* Ta24W7Mn (Fmmm): DFT (r2SCAN) heat of formation -0.05 eV per atom
* BaCrN2 (P4/nmm): DFT (r2SCAN) (remark: the magnetic order is undecided) total magnetic moment per atom 0.50 μB per atom
* In8Te3Se16S (I4/m): hybrid DFT (HSE06) calculated E_g 1.93 eV
* ZrCu4Si2 (P42/mnm): RPBE ΔE_H (RPBE) -0.398 eV
* Rh3Sn4(101) surface (Pnma): DFT (r2SCAN) specific surface energy 0.93 J/m²
* Pd8Pt7TaF48 (P-1): r2SCAN0 heat of formation -1.83 eV per atom
* anticotunnite cesium selenide: r2SCAN+rVV10 average volume per atom 42.7 A^3/atom
* Ga7AlP8 (F-43m), Sn_Ga: the study of a defect in HSE06 (with r2SCAN's lattice and size correction) min(E_T − E_V, E_C − E_T) for the deepest defect level in HSE06 0.05 eV, tin donor binding energy below the conduction band edge with the HSE06 hybrid functional 0.05 eV